bare TiN(100) versus amorphous SiO$_{2}$ with 4.1 OH per nm², initial uptake of tricarbonyl(trimethylenemethane)ruthenium after the inhibitor pyrrole (100 Pa; a layer with a one-molecule gap in each cell wherever it stays), precursor pressure of 10 Pa
functional: transition-state theory on r²SCAN+rVV10 (no better than guessing on published processes)
remark: this method missed its lab check on sticking probabilities; first steps on ideal surfaces, not a film's selectivity; one patch of a glass that a learned potential made; the limits are for a further step that takes 1 s or no time; the reference surface relaxed to a lower form; the slab has a lower form; this approach missed its lab check on selectivity; uptake on SiO2 is rough; uptake on TiN(100) is rough
lower limit of log10(uptake rate on TiN(100) / uptake rate on SiO$_{2}$) at 150 °C: -3.3
lower limit of log10(uptake rate on TiN(100) / uptake rate on SiO$_{2}$) at 250 °C: -2.5
lower limit of log10(uptake rate on TiN(100) / uptake rate on SiO$_{2}$) at 350 °C: -1.9
upper-bound log10 uptake-rate ratio TiN(100)/SiO$_{2}$ at 150 °C: 7.6
upper-bound log10 uptake-rate ratio TiN(100)/SiO$_{2}$ at 250 °C: 3.6
upper-bound log10 uptake-rate ratio TiN(100)/SiO$_{2}$ at 350 °C: 5.3